Simulation summary

Within r2SCANh, Ru replacing W in O$_4$WZn (space group P2/c) (site fraction 1/4) (remark: doubtful) is found to have a computed widest gap near the Fermi level of 1.329 eV. B$_3$Si$_2$Ti$_5$ (space group C2/m) was studied in PET-MAD-S 1.6 (machine-learned potential), where its volume equals 13.4 Å³ per atom. GeSe$_4$Ti (space group I4$_1$/a) was studied in PBEsol+DMFT, where its largest lasting moment of a d shell in the paramagnet equals 0.000 μB, its largest instantaneous moment of a d shell equals 1.518 μB and its mass enhancement of the quasiparticles equals 1.043. The (11-20) surface of KTbS2 (space group R-3m) (8.0 Å film) was studied in PBEsol (remark: doubtful: the run may have ended in a false, metastable or unconverged electronic or spin state), where its surface energy equals 0.74 J/m². the BiLa$_2$N (100) surface (space group P4/nmm) (thickness t = 4.8 Å) was studied in BEEF-vdW, where its electron affinity equals 2.87 eV. Experiment gives bulk Y2C (R-3m) a band gap of 0 eV (metallic, no gap). Within MS-B86bl, the (10-11) surface of Y2C electride (space group R-3m) (15.2 Å film) is found to have a computed band gap of 0.00 eV. The (100) surface of KH2N (space group P21212) (9.2 Å film) was studied in PET-OMAD-S (machine-learned potential), where its surface energy equals 0.17 J/m². The (100) surface of LaRuNiGa2 (space group P4/nmm) (8.7 Å film) was studied in MS-PBEl (remark: doubtful), where its density of states within about 0.2 eV of the Fermi level equals 0.545 states/eV per atom.